formula, symmetry, system, method, remark, result
clean GaN(000-1)-(2×2) surface with Ga adatoms, -, "reaction Al(CH3)3(g) → Al(CH3)2* + CH3* (dissociative adsorption; Al(CH3)2 goes to the N rest atom and CH3 to the Ga adatom) at an adatom and the nearest rest atom (bare Ga and bare N), 1.05 nm² cell", ωB97M-V//r2SCAN+rVV10, r2SCAN+rVV10 missed its lab check on barriers; a barrierless path may exist, Ea from the adsorbed state 0.01 eV; apparent activation energy (TS relative to the separated reactants) -3.08 eV; reverse reaction barrier 1.18 eV
zinc-blende GaSb, F-43m, "Al on Ga's site, neutral, 1e20 defects/cm³", PBEsol (partly with r2SCAN force constants) + T-matrix and Boltzmann transport, the same calculation in r2SCAN missed its lab check; the host's gap nearly or wholly closes in this functional, lattice thermal conductivity reduction at room temperature 10 %; additional thermal resistivity at room temperature 3.9 m K/kW
surface reaction SiH(CH3)3_ads → Si(CH3)3_ads + H_ads on single-crystal Ru(0001), -, -, RPBE//rev-vdW-DF2, it probably has a faster way to split; the saddle is mainly another motion than the bond's breaking, energy of the activated complex relative to the reactant in the gas phase 0.35 eV
amorphous In2O3, -, "O atom (bonded to 3 In; 3.21 Å from the defect) at an O vacancy holding one H (charge +1; as H on metal; the missing O was bonded to 4 In; nearest metals In at 1.9 Å, In at 2.2 Å, In at 2.3 Å, In at 2.5 Å and In at 3.7 Å)", LAK on r2SCAN geometries, such values missed their lab check; a learned potential made the glass, ¹⁷O quadrupolar coupling constant C_Q 4.10 MHz